First-principles data

Compound	Space group	Case	Functional	Remark	Result
Al(CH3)Cl2(a) → AlCl2(a) + CH3(a), CoAl(110), Al/Co termination	-	-	harmonic transition-state theory on r²SCAN+rVV10//rev-vdW-DF2	the same calculation in rev-vdW-DF2 missed its lab check on barriers; the slab's lower magnetic state isn't used	log10 of the forward rate constant in s⁻¹ (200 °C) 9.0; log10 of the forward rate constant in s⁻¹ (300 °C) 9.5; log10 of the forward rate constant in s⁻¹ (400 °C) 9.9; log10 of the backward rate constant in s⁻¹ (300 °C, per site at unit coverages) 4.3; log10 of the reaction probability per collision from the gas (300 °C) 0.0
amorphous-phase Ga2O3	-	Ga atom (bonded to 6 O; to 5 O without the defect; 3.74 Å from the defect) at interstitial H (charge -1; as H on metal; nearest metals Ga at 1.5 Å, Ga at 3.0 Å, Ga at 3.1 Å, Ga at 3.1 Å and Ga at 3.2 Å)	HSE06 on r²SCAN geometries	such values missed their lab check; a learned potential made the glass; usually not the lowest form at this charge; the sign means little, as η is near 1	quadrupole coupling C_Q of ⁷¹Ga -15.7 MHz
the gas-phase dissociative ionization e⁻ + ScCl2(SH) → ScCl2 + SH⁺ + 2 e⁻	-	-	PBE0-D3(BJ)//ωB97X-D3(BJ)	not checked against measurements	thermochemical threshold energy at 0 K 14.35 eV
dissociation of adsorbed SiF2 into adsorbed SiF and an adsorbed F atom on Si-terminated PtSi(011) (axes b < a < c)	-	-	RPBE//rev-vdW-DF2	-	activation barrier from the adsorbed reactant 0.85 eV; energy of the transition state relative to the gas-phase reactant -0.60 eV
transition structure for gas-phase silyl-group transfer between SnCl2 and SiH4 to form Sn(SiH3)Cl and HCl	-	on the singlet surface	ωB97X-D3(BJ)	-	Sn-Cl distance (breaking bond) 2.69 Å; Sn-Cl Mayer bond order (breaking bond) 0.49; H-Si distance (breaking bond) 1.95 Å; H-Si Mayer bond order (breaking bond) 0.27; Sn-Si distance (forming bond) 2.75 Å; Sn-Si Mayer bond order (forming bond) 0.65
an isolated pair of neutral Ca and Cu atoms	-	lowest electronic state found, classical scattering by the repulsive part of the potential, Cu striking Ca at rest, by laboratory energy	scalar-relativistic r²SCAN	not checked against measurements	nuclear stopping cross section (at 259 eV) 391 eV Å²; nuclear stopping cross section (at 776 eV) 698 eV Å²; nuclear stopping cross section (at 2586 eV) 1240 eV Å²; nuclear stopping cross section (at 7757 eV) 1860 eV Å²
amorphous InGaZnO4	-	Ga atom (bonded to 4 O; 3.59 Å from the defect) at an O vacancy (charge 0; the missing O was bonded to 3 In and 1 Zn; nearest metals Zn at 1.6 Å, In at 1.6 Å, In at 2.3 Å, In at 2.5 Å and Ga at 3.6 Å)	HSE06 on r²SCAN geometries	such values missed their lab check; a learned potential made the glass	quadrupole coupling C_Q of ⁷¹Ga -12.6 MHz
elementary step SiH2Cl2* + * → SiH2Cl* + Cl* on Mo5Si3(110) with Si termination	-	-	harmonic transition-state theory on r²SCAN+rVV10//rev-vdW-DF2	the same calculation in rev-vdW-DF2 missed its lab check on barriers; it probably has a faster way to split	log10 of the forward rate constant in s⁻¹ (200 °C) 0.2; log10 of the forward rate constant in s⁻¹ (300 °C) 2.4; log10 of the forward rate constant in s⁻¹ (400 °C) 3.9; log10 of the backward rate constant in s⁻¹ (300 °C, per site at unit coverages) -4.8; log10 of the reaction probability per collision from the gas (300 °C) -1.3
gaseous AlMe(AsH3)	-	name: (arsine)(methyl)aluminium	r²SCAN-D4//ωB97X-D3(BJ)	not checked against measurements; more diffuse functions might bind the anion more; the ion is at best metastable	adiabatic electron affinity 0.44 eV; anion vertical detachment energy 0.56 eV
the gas-phase reaction HfCp2Cl2 + H2O → HfCpCl2(OH) + CpH	-	-	ωB97M-V//PBE0-D3(BJ)	not checked against measurements; the barrier from the reactants' complex may be much higher	activation enthalpy at 298 K (one step, from separated reactants) 83.8 kJ/mol; Gibbs energy of activation at 298 K and 1 bar (one step, from separated reactants) 127 kJ/mol; Gibbs energy of activation at 500 K and 1 bar (one step, from separated reactants) 158 kJ/mol; Gibbs energy of activation at 700 K and 1 bar (one step, from separated reactants) 187 kJ/mol
entrance-channel complex of the gas-phase PtCl2(CO)2 + SiH3N(CH3)2 → Pt(N(CH3)2)Cl(CO)2 + SiH3Cl exchange reaction	-	singlet state	PBE0-D3(BJ)//ωB97X-D3(BJ)	not checked against measurements	enthalpy at 298 K relative to the separated reactants -28.3 kJ/mol
a-Al2O3 (7.2 F/nm²)	-	surface O atom (bonded to 2 Al; 2.3 Å below the adsorbate-free surface's top heavy atom) beside reacted InMe3 (split into C2H6In (on F) and CH3 (on Al)), areal coverage of 0.90 per square nanometer	HSE06 ΔSCF on r²SCAN+rVV10 geometries	its lab check passed, but had no case like this; one small patch, and a learned potential made the glass; the surface is metastable, as it has a lower form; other products may be lower	core-level O 1s binding energy (from the vacuum level of the adsorbate-free surface, calibrated to one measured line) 536.02 eV; core-level O 1s binding-energy shift (relative to the substrate's own line) -1.70 eV
HfO2	Pca21	W migration by the vacancy mechanism, path: the lowest for long-range travel along one line, on Hf's site, paired with a vacancy of Hf, charge -2	PBEsol	not checked against measurements	migration barrier 2.76 eV
gas-phase dissociative electron attachment e⁻ + SiMe3(OMe) → SiMe3 + OCH3⁻	-	-	B2GP-PLYP-D3(BJ)//ωB97X-D3(BJ)	not checked against measurements	thermochemical threshold energy at 0 K 3.53 eV
clean RuAl(110)	-	surface Al atom (bonded to 6 Ru and 2 Al, and to Ta of the adsorbate; 0.3 Å below the adsorbate-free surface's top heavy atom) beside intact adsorbed TaCl5, areal coverage of 1.00 per square nanometer	RPBE ΔSCF on r²SCAN+rVV10 geometries	its lab check passed, but had no case like this; its calibration, in a metal, may not carry over; at best metastable, as a reacted form is lower	core-level Al 2p3/2 binding energy (from the Fermi level, calibrated to one measured line) 71.43 eV
molybdenum silicide MoSi2	I4/mmm	C11b structure, (110)[1-11] shear at a constant hydrostatic pressure of 8 GPa, other stress components relaxed, stress and strain relative to the hydrostatic state	r2SCAN	-	distance between the Si-Si neighbours that the load stretches most (at 0% shear strain) 2.593 Å; distance between the Si-Si neighbours that the load stretches most (at 1.4% shear strain) 2.609 Å; distance between the Si-Si neighbours that the load stretches most (at 3.5% shear strain) 2.635 Å; distance between the Si-Si neighbours that the load stretches most (at 7% shear strain) 2.682 Å; distance between the Si-Si neighbours that the load stretches most (at 10.5% shear strain) 2.732 Å; distance between the Si-Si neighbours that the load stretches most (at 14% shear strain) 2.784 Å
substitutional rhodium on an tantalum site in a-Cu50Ta50	-	averaged over sites	r2SCAN	not checked against measurements; a learned potential made the glass; only 2 sites gave a value	substitution energy (against bulk Rh and bulk Ta) -0.83 eV
Gd-substituted polar orthorhombic ZrO2 with Gd on 6.25% of cation sites and 1.56% of the O sites vacant to compensate it	-	ε = -2% (biaxial), (001) film, Zr30Gd2O63 SQS supercell, uniform P reversal along the tetragonal-mediated path	r²SCAN+rVV10	this method missed its lab check; real films switch at far lower fields	intrinsic coercive field from the path's steepest slope (forward) 9.0 MV/cm; intrinsic coercive field from the path's steepest slope (backward) 7.2 MV/cm
Co	P63/mmc	(0001) cleavage with Al replacing Co atoms at the fracture plane, Al coverage 4.78 atoms nm⁻² or 1 per 4 primitive 1×1 cells, no net cell charge, cleavage through a 1.98 Å interlayer gap	PBEsol	this method missed its lab check	change in the relaxed work of separation per Al atom (its segregation energy from the crystal to the new surface, negative if it embrittles) -0.54 eV; relative change in the relaxed work of separation (from the pure crystal's) -8.1 %
interstitial H atom close to the interface between Al2O3 and 4H-SiC(0001)	-	4.9 Å into the amorphous Al2O3 from interface 1, the Si face, (0001), of 4H-SiC against Al2O3, bonded to 1 O at charge +1, bonded to 2 Al at charge -1	HSE06	one site in one model	net spin moment (charge state 0) 1 μB; intrinsic atomic orbital (IAO) charge of the H atom (charge state 0) 0.06 e; largest Hirshfeld spin of one atom, on H (charge state 0) 0.54 μB
breakdown of CCO already adsorbed on nickel (111) into CO* and adsorbed C	-	-	harmonic transition-state theory on optB88-vdW//rev-vdW-DF2	the same calculation in rev-vdW-DF2 missed its lab check on barriers	log10 of the forward rate constant in s⁻¹ (200 °C) 2.6; log10 of the forward rate constant in s⁻¹ (300 °C) 4.3; log10 of the forward rate constant in s⁻¹ (400 °C) 5.5; log10 of the backward rate constant in s⁻¹ (300 °C, per site at unit coverages) 2.5
methylated amorphous SiO2 (a model of SiOCH), with 2.8 Si-CH3 and 1.4 OH per nm²	-	triethylaluminium adsorbed, 1.45 nm² cell	rev-vdW-DF2//r²SCAN+rVV10	not checked against measurements; one patch of a glass that a learned potential made; the slab may have a lower form	molecular adsorption energy (negative if bound) -0.96 eV
gaseous P(CF3)3	-	name: tris(trifluoromethyl)phosphine	ωB97X-D3(BJ)	-	P-C distance (center to ligand) 1.893 Å; C-P-C angle 99 degrees
single gas-phase pair of neutral Ar and Y atoms	-	in the lowest electronic state located	scalar-relativistic r²SCAN	-	energy of the next electron configuration found above the lowest (2.6 Å apart) 0.13 eV; energy of the next electron configuration found above the lowest (2.8 Å apart) 0.15 eV; energy of the next electron configuration found above the lowest (3 Å apart) 0.14 eV; energy of the next electron configuration found above the lowest (3.25 Å apart) 0.12 eV; energy of the next electron configuration found above the lowest (3.5 Å apart) 0.09 eV
loss of one Br atom from adsorbed Ti(NH3)Br4 to the N/Ti-terminated TiN(100) surface, leaving Ti(NH3)Br3* and Br*	-	-	harmonic transition-state theory on optB88-vdW//rev-vdW-DF2	the same calculation in rev-vdW-DF2 missed its lab check on barriers	log10 of the forward rate constant in s⁻¹ (200 °C) 4.8; log10 of the forward rate constant in s⁻¹ (300 °C) 6.1; log10 of the forward rate constant in s⁻¹ (400 °C) 7.1
AlN(10-10) fully covered by NH2 on the top Al sites and H on the top N sites, one per site	-	reaction N-H* + WF6 → N-WF5* + HF (first ligand exchange), A = 0.93 nm² per surface cell	r²SCAN+rVV10	other bonds change too	length of the new W-N bond in the product 1.77 Å
V_W in a-WSi2	-	averaged over sites	r2SCAN	not checked against measurements; a learned potential made the glass; sites were chosen for an easy hop of the host's atom	formation energy (against bulk W) 1.35 eV
M-phase (P21/c) Hf0.5Zr0.5O2 (010) film with 6 layers of metal ions and vacuum on both sides	-	layered Hf/Zr ordering, 4 adsorbed H2O per face, 27 Å² surface cell	r²SCAN+rVV10	not checked against measurements; some molecules are loosely bound and turn easily; sensitive to the arrangement of H	effective coordination number in cation layer 1 (counted from the face with the higher vacuum level) 6.8; effective coordination number in cation layer 2 (counted from the face with the higher vacuum level) 6.7; effective coordination number in cation layer 3 (counted from the face with the higher vacuum level) 6.8; effective coordination number in cation layer 4 (counted from the face with the higher vacuum level) 6.7; effective coordination number in cation layer 5 (counted from the face with the higher vacuum level) 6.8; effective coordination number in cation layer 6 (counted from the face with the higher vacuum level) 6.8
aqueous conversion of [Ni(HO2)3(H2O)3]⁻ (octahedral, triplet, ligand bound by 3 O, protonated at O ×3) to [Ni(HO2)3(H2O)2]⁻ (square pyramidal, triplet, ligand bound by 3 O, protonated at O ×3)	-	balanced by liquid water; ligand, in any protonation state: peroxide	LC-ωPBE-D3(BJ)/SMD//B3LYP-D4 with no outer waters	not checked against measurements	standard Gibbs energy change at 25 °C 9.5 kJ/mol
transition state of the gas-phase protolysis ScCp3 + HCOOH → Sc(HCOO)Cp2 + CpH	-	on the singlet surface	ωB97X-D3(BJ)	-	Sc-C distance (breaking bond) 2.68 Å; Sc-C Mayer bond order (breaking bond) 0.64; H-O distance (breaking bond) 1.18 Å; H-O Mayer bond order (breaking bond) 0.49; Sc-O distance (forming bond) 2.15 Å; Sc-O Mayer bond order (forming bond) 0.42
bare molybdenum(110)	-	MoO2Cl2 adsorbed on a full inhibitor layer of isopropanol (bound by iPrOH → C3H7O* + ½ H2; 3.9 per nm²), A = 1.54 nm², P = 10 Pa	transition-state theory on optB88-vdW//r²SCAN+rVV10	not checked against measurements; with estimated vibrations	log10 of the equilibrium fractional coverage by the intact molecule, ignoring reactions (400 °C) -6.9
amorphous In-Ga-Zn oxide (In:Ga:Zn = 2:1:1)	-	O atom (bonded to 2 In and 1 Ga; 2.73 Å from the defect) at interstitial H (charge +1; as a hydroxyl; nearest metals Ga at 2.4 Å, In at 2.5 Å, Zn at 2.6 Å, In at 2.6 Å and Zn at 3.0 Å)	r2SCAN	not checked against measurements; a learned potential made the glass; without the cell's charged background, about 0.2 eV higher per unit of positive charge; with the core hole its sign may differ	initial-state O 1s binding-energy shift (relative to its element's mean in the defect-free film) -0.22 eV; initial-state O 1s binding-energy shift (relative to the same atom without the defect) -0.05 eV